PBEsol at r²SCAN's lattice predicts that Mg_Si-F_C in 4H-silicon carbide (4H polytype, charge +1, Cs symmetry, local vibrational mode: the only one, mostly of atoms other than the defect's Mg and F) (remark: may depend on the cell's size and k-points; may lie within the host's longitudinal optical band) has a harmonic frequency of 955 1/cm.
PBEsol gives the band of the antisymmetric C-H stretch of CH3 bonded to Si (5 modes per cell) at the reacting site after the step O-H* + HfCl4 → O-HfCl3* + HCl on α-cristobalite SiO2(101) surface with 2.4 trimethylsiloxy and 2.4 OH groups per nm² (1.6 nm² surface cell) (remark: such values missed their lab check in r2SCAN+rVV10; one of several forms of this termination; the product may have lower forms) an intensity-weighted ⟨ν̃_harm⟩ of 3048 1/cm.